Simulation summary

Formula	Space group	System	Functional	Remark	Highest spin moment of any atom [Bohr magnetons]
TaMn2	P63/mmc	-1% biaxial strain in the (10-10) plane	DFT-PBEsol	doubtful	0.000